First-principles data

compound; space group; case; lab value; method; remark; result
LaTiSbS6; P21/m; no spin; -; r2SCAN+rVV10; -; ΔEf -1.23 eV per atom
NaV(SO4)F2; P21/c; -; -; r2SCAN+U; -; incompressibility 48 GPa
AgCo(SeO3)2; P2_1/c, No. 14; -; -; hybrid DFT (HSE06); -; "largest atomic magnetic moment 3.09 μ_B; volume magnetization μ0M 0.35 T"
(010)-oriented K2TiAs2 surface; Ibam, No. 72; -; -; DFT (r2SCAN); -; surface energy γ 0.21 J m-2
Co6PdPt; P-6m2, No. 187; -; -; DFT (r2SCAN); -; computed Eg 0.00 eV
Co2CrGa; Fm-3m; -; saturation moment per atom = 0.752 μB (L2_1 Heusler); DFT (r2SCAN); -; net spin moment 0.78 μ_B/atom
PrPtSi; P63/mmc; -; -; DFT (r2SCAN); with spin-orbit coupling; energy relative to the most stable decomposition products 32 meV atom⁻¹
LaMnHfO5; P2_1, No. 4; -; -; r2SCAN+U; -; computed Eg 1.34 eV